Computed values

* m-ZrO2, Pb atom occupying a Zr lattice site (Pb_Zr), charge -1, spin 1/2, about C1 symmetry, nucleus: O with 2 Zr at 2.03 to 2.06 Å and 1 Pb at 2.30 Å, 2.3 Å from the atom with the most spin: HSE06 hybrid DFT (remark: this charge is never the stable one) isotropic ¹⁷O hyperfine coupling a -21.6 MHz, axial ¹⁷O hyperfine coupling b (A∥ = a + 2b) -9.90 MHz, net spin on the atom (in its Voronoi cell) 0.061 electrons, net s spin on the atom (in its PAW sphere) 0.003 electrons, net p spin on the atom (in its PAW sphere) 0.049 electrons
* o-HfO2 in Pca21, Mg atom occupying a Hf lattice site (Mg_Hf), charge -1, spin 1/2, about C1 symmetry, nucleus: O with 3 Hf at 2.05 to 2.14 Å, 2.83 Å from the atom with the most spin: PBEsol on HSE06 geometries (remark: this charge is never the stable one; the electron may be partly the host's own) isotropic ¹⁷O hyperfine coupling a -1.07 MHz, axial ¹⁷O hyperfine coupling b (A∥ = a + 2b) -3.60 MHz, quadrupole coupling eQVzz/h of ¹⁷O -1.09 MHz, net spin on the atom (in its Voronoi cell) 0.021 electrons